DFT results

LAK on r2SCAN geometries gives an O atom (bonded to 2 In and 1 Zn; 2.98 Å from the defect) at an O vacancy holding one H (charge -1; as H on metal; the missing O was bonded to 2 In, 1 Ga and 1 Zn; nearest metals Zn at 2.1 Å, Ga at 2.2 Å, In at 2.6 Å, Ga at 3.2 Å and In at 3.2 Å) in InGaZnO₄ (amorphous, low density, 4.75 g/cm³) (remark: such values missed their lab check; a learned potential made the glass; it may ionize in a larger cell; metals trap two of the electrons, and in HSE06 such forms are almost never as stable as charge +1; includes a lasting rearrangement of the glass) an oxygen-17 quadrupolar coupling C_Q of 5.43 MHz.